{"formula": "monoclinic HfO2", "sg": "P21/c", "case": "S on O's site next to interstitial F, charge 0, spin 1/2, on the O site with 3 Hf at a mean 2.08 Å, about C1 symmetry, nucleus: O with 4 Hf at 2.16 to 2.31 Å, 2.94 Å from the atom with the most spin", "xc": "PBEsol on HSE06 geometries", "remark": "this charge is never the stable one", "¹⁷O isotropic hyperfine coupling constant [MHz]": -9.04, "A_dip(¹⁷O) (A∥ = A_iso + 2A_dip) [MHz]": -3.25, "integrated spin magnetization in the atom's Voronoi volume [electrons]": 0.024}